Simulation summary

tetragonal CuAu₅ in No. 123, (110) face, 6.1 Å film / HISS / work function: 4.96 eV
HfPdSi in P-62m, (10-10) surface, 18.9 Å film / OFR2 / work function: 4.16 eV
Hf2S in P-3m1, (11-20) surface, 8.5 Å film / r2SCAN+SOC / work function: 3.30 eV
CaNbBi2O8 in Cmmm, (100) surface, 10.4 Å film / BLYP / work function: 6.58 eV
monoclinic Au₈PdMg₂ in No. 12, (110) face, 11.6 Å film / HISS / work function: 4.39 eV
trigonal WNbHfC₃ in No. 156, (112̄0) face, 7.9 Å film / r2SCAN meta-GGA / work function: 3.74 eV
orthorhombic Al₆Ni₅Pt in No. 65, (010) face, 12.3 Å film / r2SCAN meta-GGA / work function: 4.83 eV
orthorhombic CuZrLa in No. 63, (001) face, 9.9 Å film / GGA-PBEsol / work function: 3.45 eV
orthorhombic Al₅Co₆Nb in No. 65, (010) face, 6.1 Å film / r2SCAN meta-GGA (remark: doubtful) / work function: 4.80 eV
trigonal PtB (platinum monoboride) in No. 164, (101̄0) face, 15.9 Å film / HSE06 hybrid DFT / work function: 5.57 eV
Cd5ZnO6 in C2/m, (010) surface, 9.8 Å film / PBEsol+D3 / work function: 4.62 eV
Au9Sn in C2/m, (010) surface, 6.2 Å film / r2SCAN meta-GGA / work function: 4.95 eV
tetragonal AgPd₂Ca₃ in No. 123, (110) face, 10.0 Å film / HISS / work function: 2.97 eV
trigonal In₂AuNi in No. 164, (112̄0) face, 8.3 Å film / r2SCAN+SOC / work function: 4.31 eV
tetragonal AgRaLiAs₂ in No. 119, (100) face, 6.9 Å film / r2SCAN meta-GGA / work function: 2.72 eV
Sr2PtZn in P21/m, (100) surface, 17.3 Å film / r2SCAN+SOC / work function: 2.99 eV